Computed values

Zn replacing Al (ZnAl) (next to 3 Ag and 9 Al) in AgCuAl2 [P3m1, trigonal] (1 in 18) was studied in r²SCAN, where its substitutional energy equals 0.05 eV.

P replacing S (PS) (site 3 of 4) in NbS2 [P-6m2, hexagonal] (1 in 24) was studied in optPBE-vdW, where its substitutional energy equals 1.91 eV.

Within BEEF-vdW, I replacing Se (ISe) in Cu2PSe4 [I-42m, tetragonal] (1 in 20) (remark: doubtful: it includes the strain energy of another functional's geometry) is found to have a substitutional energy of -0.05 eV.

Mg replacing Ti (MgTi) (site 2 of 4) in Ti5NbC3 [C2/m, monoclinic] (1 in 20) was studied in HSE, where its substitutional energy equals 2.38 eV.